Computed values

gas-phase ion-pair formation e⁻ + InEtCl2 → InEtCl⁺ + Cl⁻ + e⁻
functional: CCSD(T)//ωB97X-D3(BJ)
remark: not checked against measurements
thermochemical threshold at 0 K: 7.23 eV

dissociative electron ionisation of isolated TiCl(OH) (products: TiCl, OH⁺, 2 e⁻)
functional: CCSD(T)//ωB97X-D3(BJ)
remark: not checked against measurements
thermochemical threshold at 0 K: 18.41 eV

the gas-phase dissociative ionization e⁻ + BMe2(NEt2) → BMe(NEt2) + CH3⁺ + 2 e⁻
functional: r2SCAN-D4//ωB97X-D3(BJ)
remark: not checked against measurements
thermochemical threshold at 0 K: 14.15 eV

the gas-phase dissociative ionization e⁻ + IrO2F2 → IrOF2⁺ + O + 2 e⁻
functional: B2GP-PLYP-D3(BJ)//ωB97X-D3(BJ)
remark: not checked against measurements; spin-contaminated
thermochemical threshold at 0 K: 13.40 eV